First-principles data

| compound | case | functional | remark | ΔE_rxn [eV] | reaction energy to the product, at the best site found [eV] |
|---|---|---|---|---|---|
| otherwise adsorbate-free Si(001)-(2×1) | reaction GeH3* → GeH2* + H* (decomposition of an adsorbed fragment; the group's H moves to a surface Si atom that is three or more bonds from its site) at the two atoms of one dimer (Si-GeH3 and Ge-H), 2.36 nm² surface cell | rev-vdW-DF2//r2SCAN+rVV10 | not checked against measurements; a bare dimer is flat rather than buckled in some state | 0.52 | -0.93 |